Calculated properties

optB88-vdW gives the (100) facet of tetragonal PdCoGe (P4/nmm, #129) (film 7.1 angstroms in thickness) a work function of 4.66 eV.
PBEsol gives neutral antisite strontium on the calcium sublattice (site 2 of 3) in tetragonal ordered Sr0.5Ca1.5HgSn (P-4m2, #115) (supercell size: 32 atoms, reference: pure elements) (remark: doubtful: it includes the strain energy of another functional's geometry) a formation energy of -0.09 eV.
PBE predicts that tetragonal ordered Ge2Sn0.5Si0.5N4 (I-4, #82) has an energy of mixing from Ge2SiN4 and Ge2SnN4 in the I-42d structure of 46.55 meV/atom.
PBEsol gives the (0001) facet of ilmenite-type lithium niobate (R-3, #148) (film 4.7 angstroms in thickness) an electron affinity of 2.55 eV. Measurements on LiNbO3 (R3c) find an electron affinity of 1.5 eV.
r2SCAN predicts that rhombohedral PtCoSi4 (R-3m, #166) (remark: doubtful: it includes the strain energy of another functional's geometry) has a formation energy of -0.43 eV/atom.
PBEsol predicts that CdCoSn2O6 (R3) has a volume of 12.0 Å³/atom.
LDA predicts that a sheet of β-GaS (P63/mmc) (1 layer) has a cleavage energy of 0.14 J/m2.
PBE predicts that an ultrathin sheet of ordered In0.5Al0.5Se (remark: doubtful) has an electron affinity of 4.41 eV.